{"formula": "BiNiIrO6", "sg": "P42nm", "xc": "r2SCAN+U shifted to the HSE06 gap", "real part of the refractive index at 589 nm with the electric field perpendicular to c": 3.93, "refractive index at 589 nm for light polarized along c": 3.99}
{"formula": "Ba2Bi2O2Se3", "sg": "C2/m", "xc": "r2SCAN+rVV10 shifted to the HSE06 gap", "refractive index at 589 nm for light polarized along c": 2.47, "refractive index along a* (λ = 589 nm)": 3.81, "refractive index along the b axis at 589 nm": 3.96}
{"formula": "bismuth orthoborate", "sg": "R3m, no. 160", "xc": "r2SCAN shifted to the HSE06 gap + SOC", "real part of the refractive index at 589 nm with the electric field perpendicular to c": 2.24, "refractive index at 589 nm for light polarized along c": 2.06}
{"formula": "Ba3Ti3O8", "sg": "P-1, no. 2", "xc": "r2SCAN+U shifted to the HSE06 gap", "589 nm refractive index along an indicatrix axis inclined at 50° to a": 1.92, "refractive index at 589 nm in a direction 35° from the b axis": 2.15, "refractive index n for 589 nm light polarised at 33° to the c axis": 3.05}
{"formula": "C7H13BCl3NTi", "sg": "P2_1, no. 4", "xc": "r2SCAN+rVV10 shifted to the HSE06 gap", "refractive index along the b axis at 589 nm": 1.80, "refractive index n for 589 nm light polarised at 25° to the c axis": 1.81, "589 nm refractive index along an indicatrix axis inclined at 41° to a": 1.87}
{"formula": "ThAs8O18", "sg": "C2/c", "xc": "r2SCAN shifted to the HSE06 gap", "refractive index along the b axis at 589 nm": 1.82, "refractive index n for 589 nm light polarised at 29° to the c axis": 1.82, "589 nm refractive index along an indicatrix axis inclined at 39° to a": 1.86}
{"formula": "TlNpVO6", "sg": "C2", "xc": "r2SCAN shifted to the HSE06 gap", "refractive index n for 589 nm light polarised at 30° to the c axis": 1.87, "refractive index along the b axis at 589 nm": 2.02, "589 nm refractive index along an indicatrix axis inclined at 36° to a": 2.03}
{"formula": "Ba2CdO2I2", "sg": "C2/m", "xc": "r2SCAN+rVV10 shifted to the HSE06 gap", "refractive index at 589 nm for light polarized almost perpendicular to the bc plane": 2.05, "refractive index along the b axis at 589 nm": 2.08, "refractive index n for 589 nm light polarised at 9° to the c axis": 2.12}